Computed values

splitting of surface-bound Si3H8 into adsorbed SiH3SiHSiH3 and one hydrogen adatom on the silicon-terminated (112) face of tetragonal MoSi2 precovered with 8.1 chlorine atoms per square nanometer, 1.24 nm² cell by rev-vdW-DF2 (remark: the layer has a lower arrangement that the search missed; the surface itself rearranges; the layer rearranges into a higher form than its reference, and a lower one may exist; may include a further rebuilding of the surface) → dTS(Si-H), breaking bond 1.96 Å, imaginary frequency of the transition state (magnitude, rigid slab) 889 cm⁻¹, net QTAIM charge on the adsorbate in the transition state -0.06 e, ZPE correction to Ea,fwd -0.09 eV
hydroxylated monoclinic HfO2(001), with 7.6 bridging OH per nm², then modified (OH replaced by F: 0.9 per nm²), recoil ejection of HfF from the surface, kick along the outward normal to the group HfF as a whole with ligands that it shared with its neighbours, which has 5 Hf-O and 1 F-Hf bonds to the surface and whose Hf lies 1.75 Å below the highest atom, 1.06 nm² cell at 0 K, one trajectory after a recoil of 17.99 eV, the departing fragment being the kicked atoms with any ligands that hung on them, less any that have broken away by r2SCAN molecular dynamics (remark: may be off, as the trajectory didn't conserve energy well) → upward displacement of the departing fragment at t = 13.3 fs 0.54 Å, upward displacement of the departing fragment at t = 26.8 fs 1.04 Å, upward displacement of the departing fragment at t = 41.8 fs 1.53 Å, upward displacement of the departing fragment at t = 58.3 fs 2.01 Å, upward displacement of the departing fragment at t = 79.3 fs 2.53 Å, upward displacement of the departing fragment at t = 104.8 fs 3.02 Å
SiO2(101) (α-cristobalite, 4.9 single silanols/nm²), reaction O-WF5* + MeOH → O-WF4(OMe)* + HF (co-reactant's ligand exchange; following O-H* + WF6 → O-WF5* + HF; the grafted W is bonded to one O of the surface), 1.63 nm² cell by HSE06-D3(BJ)//r2SCAN+rVV10 with a ωB97M-V cluster correction (remark: not checked against measurements) → reactant adsorption energy (negative if bound) -0.83 eV, overall reaction energy ΔE (isolated reactants → isolated products) -0.23 eV, energy of the adsorbed products relative to the separated reactants, prior to desorption -0.61 eV, ΔE for desorption of the volatile product 0.38 eV
beta-Ga2O3 in C2/m, Zn on Ga's site next to Zn on Ga's site, in its lowest form at each charge by DD-r2SCAN (remark: not checked against measurements) → Ω_rel for q = -1 with EF at the valence-band maximum 6.6 Å³, relaxation volume ΔV_rel of the -1 charge state, Fermi energy at the conduction band edge -0.6 Å³